DFT results

## HfTiN2 [P-6m2]
PET-OMat-S (machine-learned potential) results
elastic constant C44: 86.22 GPa
Poisson's ratio (Hill average): 0.267
longitudinal speed of sound in a polycrystal: 6.570 km/s
transverse speed of sound in a polycrystal: 3.702 km/s
elastic Debye temperature: 551.6 K

## fcc Cu
DFT-PBE results
elastic constant C44: 77.41 GPa
Poisson's ratio (Hill average): 0.340
longitudinal speed of sound in a polycrystal: 4.848 km/s
transverse speed of sound in a polycrystal: 2.385 km/s
elastic Debye temperature: 347.8 K
experiment: C44 75 GPa (single crystal, 300 K), Poisson's ratio 0.36 (>99.95% purity), longitudinal speed of sound 5.01 km/s (approximate), transverse speed of sound 2.27 km/s (298 K), Debye temperature 343 K (calorimetric, low temperature)

## MnFe6Pt [P4/mmm]
PET-OMat-S (machine-learned potential) results
elastic constant C44: 103.6 GPa

## ordered W0.625Mo0.375 [No. 155]
PET-OMat-S (machine-learned potential) results
elastic constant C44: 150.4 GPa
Poisson's ratio (Hill average): 0.306
longitudinal speed of sound in a polycrystal: 5.196 km/s
transverse speed of sound in a polycrystal: 2.745 km/s
elastic Debye temperature: 360.6 K